We ran HSE06 (partly with r2SCAN force constants) + T-matrix and Boltzmann transport on Fe on In's site in bixbyite In2O3 (space group Ia-3) (S6-symmetric In site, neutral, 5 unpaired electrons, 1e20 defects/cm³) (remark: the same calculation in r2SCAN missed its lab check; leaves out scattering by the defect's spin or reorientation) and found that its mean phonon-defect scattering rate from the mass change alone (0.5 THz) is 0.0038 ns⁻¹, its mean phonon-defect scattering rate from the mass change alone (1 THz) is 0.059 ns⁻¹, its mean phonon-defect scattering rate from the mass change alone (1.5 THz) is 0.29 ns⁻¹, its mean phonon-defect scattering rate from the mass change alone (2 THz) is 0.98 ns⁻¹, its mean phonon-defect scattering rate from the mass change alone (3 THz) is 9.6 ns⁻¹ and its mean phonon-defect scattering rate from the mass change alone (4 THz) is 22 ns⁻¹.
We ran HSE06 (partly with r2SCAN force constants) + T-matrix and Boltzmann transport on a Sn substitutional on Si in beta-silicon nitride (uncharged defects, concentration 1×10^20 cm^-3) (remark: the same calculation in r2SCAN missed its lab check; this method makes the pure crystal's conductivity far too high) and found that its mean phonon-defect scattering rate from the mass change alone (2 THz) is 1.8 ns⁻¹, its mean phonon-defect scattering rate from the mass change alone (3 THz) is 17 ns⁻¹, its mean phonon-defect scattering rate from the mass change alone (4 THz) is 68 ns⁻¹, its mean phonon-defect scattering rate from the mass change alone (6 THz) is 190 ns⁻¹, its mean phonon-defect scattering rate from the mass change alone (8 THz) is 90 ns⁻¹ and its mean phonon-defect scattering rate from the mass change alone (12 THz) is 66 ns⁻¹.
When Na on Ga's site in β-Ga2O3 (space group C2/m) (octahedral Ga site, charge -2, no free-carrier scattering, 1e20 defects/cm³) is calculated with r2SCAN + T-matrix and Boltzmann transport (remark: this method missed its lab check on dopants that give free carriers), the mean phonon-defect scattering rate from the mass change alone (1.5 THz) is 0.17 ns⁻¹, the mean phonon-defect scattering rate from the mass change alone (2 THz) is 0.59 ns⁻¹, the mean phonon-defect scattering rate from the mass change alone (3 THz) is 2.4 ns⁻¹, the mean phonon-defect scattering rate from the mass change alone (4 THz) is 12 ns⁻¹ and the mean phonon-defect scattering rate from the mass change alone (6 THz) is 43 ns⁻¹.
When a Na substitutional on Zn in B4 zinc oxide (-1 charge state, 1 × 10²⁰ defects per cm³, excluding phonon scattering by free carriers) is calculated with PBEsol (partly with r2SCAN force constants) + T-matrix and Boltzmann transport (remark: the same calculation in r2SCAN missed its lab check on dopants that give free carriers), the mean phonon-defect scattering rate from the mass change alone (1.5 THz) is 0.36 ns⁻¹, the mean phonon-defect scattering rate from the mass change alone (2 THz) is 1.1 ns⁻¹, the mean phonon-defect scattering rate from the mass change alone (3 THz) is 10 ns⁻¹ and the mean phonon-defect scattering rate from the mass change alone (4 THz) is 28 ns⁻¹.
We ran PBEsol (partly with r2SCAN force constants) + T-matrix and Boltzmann transport on an Y substitutional on C in 3C-silicon carbide (defect charge +3, Y in a relaxed off-site position, scattering by free carriers excluded, 1e20 defects per cm³) (remark: the same calculation in r2SCAN missed its lab check on dopants that give free carriers; from a small supercell, whose images affect the defect strongly) and found that its mean phonon-defect scattering rate from the mass change alone (2 THz) is 0.70 ns⁻¹, its mean phonon-defect scattering rate from the mass change alone (3 THz) is 5.2 ns⁻¹, its mean phonon-defect scattering rate from the mass change alone (4 THz) is 32 ns⁻¹, its mean phonon-defect scattering rate from the mass change alone (6 THz) is 290 ns⁻¹, its mean phonon-defect scattering rate from the mass change alone (8 THz) is 85 ns⁻¹ and its mean phonon-defect scattering rate from the mass change alone (12 THz) is 76 ns⁻¹.
When a Sn substitutional on B in cubic boron arsenide (+1 charge state, 1 × 10²⁰ defects per cm³, excluding phonon scattering by free carriers) is calculated with r2SCAN + T-matrix and Boltzmann transport (remark: this method missed its lab check on dopants that give free carriers), the mean phonon-defect scattering rate from the mass change alone (1.5 THz) is 0.60 ns⁻¹, the mean phonon-defect scattering rate from the mass change alone (2 THz) is 2.5 ns⁻¹, the mean phonon-defect scattering rate from the mass change alone (3 THz) is 35 ns⁻¹, the mean phonon-defect scattering rate from the mass change alone (4 THz) is 130 ns⁻¹, the mean phonon-defect scattering rate from the mass change alone (6 THz) is 36 ns⁻¹ and the mean phonon-defect scattering rate from the mass change alone (8 THz) is 50 ns⁻¹.
When a Sb substitutional on Mg in rock-salt magnesium oxide (+1 charge state, 1 × 10²⁰ defects per cm³, excluding phonon scattering by free carriers) is calculated with HSE06 (partly with r2SCAN force constants) + T-matrix and Boltzmann transport (remark: the same calculation in r2SCAN missed its lab check on dopants that give free carriers), the mean phonon-defect scattering rate from the mass change alone (2 THz) is 2.4 ns⁻¹, the mean phonon-defect scattering rate from the mass change alone (3 THz) is 33 ns⁻¹, the mean phonon-defect scattering rate from the mass change alone (4 THz) is 400 ns⁻¹, the mean phonon-defect scattering rate from the mass change alone (6 THz) is 68 ns⁻¹, the mean phonon-defect scattering rate from the mass change alone (8 THz) is 29 ns⁻¹ and the mean phonon-defect scattering rate from the mass change alone (12 THz) is 21 ns⁻¹.
When a Be substitutional on Ga in zinc-blende gallium arsenide (-1 charge state, 1 × 10²⁰ defects per cm³, excluding phonon scattering by free carriers) is calculated with PBEsol (partly with r2SCAN force constants) + T-matrix and Boltzmann transport (remark: the same calculation in r2SCAN missed its lab check on dopants that give free carriers), the mean phonon-defect scattering rate from the mass change alone (0.5 THz) is 0.010 ns⁻¹, the mean phonon-defect scattering rate from the mass change alone (1 THz) is 0.18 ns⁻¹, the mean phonon-defect scattering rate from the mass change alone (1.5 THz) is 1.2 ns⁻¹, the mean phonon-defect scattering rate from the mass change alone (2 THz) is 6.7 ns⁻¹, the mean phonon-defect scattering rate from the mass change alone (3 THz) is 38 ns⁻¹ and the mean phonon-defect scattering rate from the mass change alone (4 THz) is 9.2 ns⁻¹.
When substitutional Zr in germanium-I (charge q = 0, with off-site relaxation of Zr, n_def = 1×10²⁰ cm⁻³) is calculated with r2SCAN + T-matrix and Boltzmann transport (remark: this method missed its lab check), the mean phonon-defect scattering rate from the mass change alone (0.5 THz) is 0.00073 ns⁻¹, the mean phonon-defect scattering rate from the mass change alone (1 THz) is 0.014 ns⁻¹, the mean phonon-defect scattering rate from the mass change alone (1.5 THz) is 0.11 ns⁻¹, the mean phonon-defect scattering rate from the mass change alone (2 THz) is 0.97 ns⁻¹, the mean phonon-defect scattering rate from the mass change alone (3 THz) is 1.8 ns⁻¹ and the mean phonon-defect scattering rate from the mass change alone (4 THz) is 0.69 ns⁻¹.
When a Ni substitutional on Si in zinc-blende GeSi (modeled as ordered, uncharged defects at 1E20/cm³) is calculated with r2SCAN + T-matrix and Boltzmann transport (remark: this method missed its lab check; rough, as its electronic state depends on the k-points; the real, disordered material conducts heat much less well), the mean phonon-defect scattering rate from the mass change alone (0.5 THz) is 0.0017 ns⁻¹, the mean phonon-defect scattering rate from the mass change alone (1 THz) is 0.031 ns⁻¹, the mean phonon-defect scattering rate from the mass change alone (1.5 THz) is 0.19 ns⁻¹, the mean phonon-defect scattering rate from the mass change alone (2 THz) is 0.94 ns⁻¹, the mean phonon-defect scattering rate from the mass change alone (3 THz) is 11 ns⁻¹ and the mean phonon-defect scattering rate from the mass change alone (4 THz) is 6.3 ns⁻¹.
When a H substitutional on O in alpha-aluminum oxide (space group No. 167) (charge state -1, off-site H (interstitial–vacancy-like), free-carrier scattering neglected, defect concentration 1×10²⁰ cm⁻³) is calculated with r2SCAN + T-matrix and Boltzmann transport (remark: this method missed its lab check on dopants that give free carriers), the mean phonon-defect scattering rate from the mass change alone (2 THz) is 0.020 ns⁻¹, the mean phonon-defect scattering rate from the mass change alone (3 THz) is 0.095 ns⁻¹, the mean phonon-defect scattering rate from the mass change alone (4 THz) is 0.28 ns⁻¹, the mean phonon-defect scattering rate from the mass change alone (6 THz) is 1.2 ns⁻¹, the mean phonon-defect scattering rate from the mass change alone (8 THz) is 2.5 ns⁻¹ and the mean phonon-defect scattering rate from the mass change alone (12 THz) is 12 ns⁻¹.
When substitutional Br in c-silicon (+1 charge state, 1 × 10²⁰ defects per cm³, excluding phonon scattering by free carriers) is calculated with r2SCAN + T-matrix and Boltzmann transport (remark: this method missed its lab check on dopants that give free carriers; rough, as its electronic state depends on the k-points), the mean phonon-defect scattering rate from the mass change alone (1 THz) is 0.099 ns⁻¹, the mean phonon-defect scattering rate from the mass change alone (1.5 THz) is 0.61 ns⁻¹, the mean phonon-defect scattering rate from the mass change alone (2 THz) is 2.7 ns⁻¹, the mean phonon-defect scattering rate from the mass change alone (3 THz) is 60 ns⁻¹, the mean phonon-defect scattering rate from the mass change alone (4 THz) is 89 ns⁻¹ and the mean phonon-defect scattering rate from the mass change alone (6 THz) is 44 ns⁻¹.
When a W substitutional on Ga in indium gallium zinc oxide (space group No. 160) (ordered host, 1×10²⁰ defects per cm³ in charge state +3, excluding free-carrier scattering) is calculated with PBEsol (partly with r2SCAN force constants) + T-matrix and Boltzmann transport (remark: the same calculation in r2SCAN missed its lab check on dopants that give free carriers; the real, disordered material conducts heat much less well), the mean phonon-defect scattering rate from the mass change alone (0.5 THz) is 0.017 ns⁻¹, the mean phonon-defect scattering rate from the mass change alone (1 THz) is 0.30 ns⁻¹, the mean phonon-defect scattering rate from the mass change alone (1.5 THz) is 2.0 ns⁻¹, the mean phonon-defect scattering rate from the mass change alone (2 THz) is 8.4 ns⁻¹, the mean phonon-defect scattering rate from the mass change alone (3 THz) is 24 ns⁻¹ and the mean phonon-defect scattering rate from the mass change alone (4 THz) is 40 ns⁻¹.
When a La substitutional on B in zinc-blende boron phosphide (charge q = 0, with off-site relaxation of La, n_def = 1×10²⁰ cm⁻³) is calculated with PBEsol (partly with r2SCAN force constants) + T-matrix and Boltzmann transport (remark: the same calculation in r2SCAN missed its lab check; from a small supercell, whose images affect the defect strongly; the force constants are rough), the mean phonon-defect scattering rate from the mass change alone (1.5 THz) is 0.84 ns⁻¹, the mean phonon-defect scattering rate from the mass change alone (2 THz) is 3.5 ns⁻¹, the mean phonon-defect scattering rate from the mass change alone (3 THz) is 49 ns⁻¹, the mean phonon-defect scattering rate from the mass change alone (4 THz) is 620 ns⁻¹, the mean phonon-defect scattering rate from the mass change alone (6 THz) is 82 ns⁻¹ and the mean phonon-defect scattering rate from the mass change alone (8 THz) is 68 ns⁻¹.
When a vanadium substitutional on Al in wurtzite aluminum nitride (1×10^20 uncharged defects per cm³, each with 2 unpaired electrons) is calculated with r2SCAN + T-matrix and Boltzmann transport (remark: this method missed its lab check; leaves out scattering by the defect's spin or reorientation), the mean phonon-defect scattering rate from the mass change alone (2 THz) is 0.097 ns⁻¹, the mean phonon-defect scattering rate from the mass change alone (3 THz) is 0.57 ns⁻¹, the mean phonon-defect scattering rate from the mass change alone (4 THz) is 2.3 ns⁻¹, the mean phonon-defect scattering rate from the mass change alone (6 THz) is 31 ns⁻¹, the mean phonon-defect scattering rate from the mass change alone (8 THz) is 47 ns⁻¹ and the mean phonon-defect scattering rate from the mass change alone (12 THz) is 36 ns⁻¹.
We ran HSE06 (partly with r2SCAN force constants) + T-matrix and Boltzmann transport on S on C's site in C (space group Fd-3m) (charge +2, no free-carrier scattering, 1e20 defects/cm³) (remark: the same calculation in r2SCAN missed its lab check on dopants that give free carriers; from a small supercell, whose images affect the defect strongly) and found that its mean phonon-defect scattering rate from the mass change alone (4 THz) is 0.12 ns⁻¹, its mean phonon-defect scattering rate from the mass change alone (6 THz) is 0.75 ns⁻¹, its mean phonon-defect scattering rate from the mass change alone (8 THz) is 3.1 ns⁻¹, its mean phonon-defect scattering rate from the mass change alone (12 THz) is 42 ns⁻¹, its mean phonon-defect scattering rate from the mass change alone (16 THz) is 130 ns⁻¹ and its mean phonon-defect scattering rate from the mass change alone (24 THz) is 63 ns⁻¹.
We ran PBEsol (partly with r2SCAN force constants) + T-matrix and Boltzmann transport on an Y substitutional on Ga in wurtzite gallium nitride (uncharged defects, concentration 1×10^20 cm^-3) (remark: the same calculation in r2SCAN missed its lab check; from a small supercell, whose images affect the defect strongly) and found that its mean phonon-defect scattering rate from the mass change alone (1 THz) is 0.0038 ns⁻¹, its mean phonon-defect scattering rate from the mass change alone (1.5 THz) is 0.021 ns⁻¹, its mean phonon-defect scattering rate from the mass change alone (2 THz) is 0.073 ns⁻¹, its mean phonon-defect scattering rate from the mass change alone (3 THz) is 0.56 ns⁻¹, its mean phonon-defect scattering rate from the mass change alone (4 THz) is 4.6 ns⁻¹ and its mean phonon-defect scattering rate from the mass change alone (6 THz) is 6.4 ns⁻¹.
When As on O's site in wurtzite BeO (space group P63mc) (charge -1, no free-carrier scattering, 1e20 defects/cm³) is calculated with r2SCAN + T-matrix and Boltzmann transport (remark: this method missed its lab check on dopants that give free carriers; the change in the bonds probably reaches beyond the atoms calculated), the mean phonon-defect scattering rate from the mass change alone (3 THz) is 3.2 ns⁻¹, the mean phonon-defect scattering rate from the mass change alone (4 THz) is 16 ns⁻¹, the mean phonon-defect scattering rate from the mass change alone (6 THz) is 280 ns⁻¹, the mean phonon-defect scattering rate from the mass change alone (8 THz) is 150 ns⁻¹, the mean phonon-defect scattering rate from the mass change alone (12 THz) is 54 ns⁻¹ and the mean phonon-defect scattering rate from the mass change alone (16 THz) is 77 ns⁻¹.
When a Sb substitutional on In in zinc-blende indium phosphide (space group No. 216) (+2 charge state, 1 × 10²⁰ defects per cm³, excluding phonon scattering by free carriers) is calculated with r2SCAN + T-matrix and Boltzmann transport (remark: this method missed its lab check on dopants that give free carriers), the mean phonon-defect scattering rate from the mass change alone (0.5 THz) is 0.00019 ns⁻¹, the mean phonon-defect scattering rate from the mass change alone (1 THz) is 0.0046 ns⁻¹, the mean phonon-defect scattering rate from the mass change alone (1.5 THz) is 0.060 ns⁻¹, the mean phonon-defect scattering rate from the mass change alone (2 THz) is 0.44 ns⁻¹ and the mean phonon-defect scattering rate from the mass change alone (3 THz) is 0.40 ns⁻¹.
We ran PBEsol (partly with r2SCAN force constants) + T-matrix and Boltzmann transport on a Cu substitutional on B in c-boron nitride (-2 charge state, 1 × 10²⁰ defects per cm³, excluding phonon scattering by free carriers) (remark: the same calculation in r2SCAN missed its lab check on dopants that give free carriers; from a small supercell, whose images affect the defect strongly) and found that its mean phonon-defect scattering rate from the mass change alone (3 THz) is 0.51 ns⁻¹, its mean phonon-defect scattering rate from the mass change alone (4 THz) is 2.0 ns⁻¹, its mean phonon-defect scattering rate from the mass change alone (6 THz) is 22 ns⁻¹, its mean phonon-defect scattering rate from the mass change alone (8 THz) is 260 ns⁻¹, its mean phonon-defect scattering rate from the mass change alone (12 THz) is 120 ns⁻¹ and its mean phonon-defect scattering rate from the mass change alone (16 THz) is 68 ns⁻¹.